Within r2SCAN, Sr6MgZn5 in Cmmm is found to have a resistivity × MFP, worst axis of 17.8 ×10⁻¹⁶ Ω m².
Within r2SCAN+rVV10 shifted to the HSE06 gap, Rb2Nd2US6 in C2/m is found to have a refractive index extrapolated to infinite wavelength of 2.05, an ε_inf of 4.19, an optical constant n at 589 nm of 2.12, a static electronic birefringence of 0.154, a birefringence (λ = 589 nm) of 0.186 and a photon energy at which the direct absorption coefficient reaches 1 μm⁻¹ of 3.37 eV.